- clean Ru(0001), surface Ru atom (bonded to 9 Ru, and to C and Ga of the adsorbate; 0.1 Å above the adsorbate-free surface's top heavy atom; one of 3 alike) beside intact adsorbed GaMe3, adsorbed at an areal density of 0.99/nm²: RPBE ΔSCF on r2SCAN+rVV10 geometries (remark: its lab check passed, but had no case like this; at best metastable, as a reacted form is lower) Ru 3d5/2 core-level binding energy (CLBE, Fermi-level reference, aligned to one measured peak) 279.71 eV, Ru 3d5/2 CLS relative to the substrate component -0.28 eV
- bare RuAl(110) surface, surface Ru atom (bonded to 6 Al and 4 Ru, and to C and O of the adsorbate; 0.1 Å above the adsorbate-free surface's top heavy atom; one of 3 alike) beside intact adsorbed dicobalt hexacarbonyl tert-butylacetylene, adsorbed at an areal density of 1.00/nm²: RPBE ΔSCF on r2SCAN+rVV10 geometries (remark: its lab check passed, but had no case like this; its calibration, in a metal, may not carry over; at best metastable, as a reacted form is lower) Ru 3d5/2 core-level binding energy (CLBE, Fermi-level reference, aligned to one measured peak) 278.99 eV